Compound  System  Theory  Remark  Result
a 5-layer stack of BN in Ab Ca Ab Ca Ac stacking  sites lettered from the bottom, anions in capitals  DFT (LDA)  not checked against measurements  lattice parameter fixed to that of the isolated monolayer 2.489 angstrom; electrostatic potential of the top vacuum region relative to the bottom one -151.4 mV; perpendicular 2D polarization P⊥ (positive from bottom to top) -1.341 pC/m
a 4-layer stack of WSe2 in AbA CaC AcA CaC stacking  sites lettered from the bottom, anions in capitals  r2SCAN+rVV10  -  lattice parameter fixed to that of the isolated monolayer 3.303 angstrom
MoS2 (5 ML, layer sequence AbA BaB AbA BaB AbA)  sites lettered from the bottom, anions in capitals  optB86b-vdW  not checked against measurements  lattice parameter fixed to that of the isolated monolayer 3.161 angstrom; interlayer binding energy per interface 25.34 meV/Å²; electrostatic potential of the top vacuum region relative to the bottom one 0.0 mV; perpendicular 2D polarization P⊥ (positive from bottom to top) 0.000 pC/m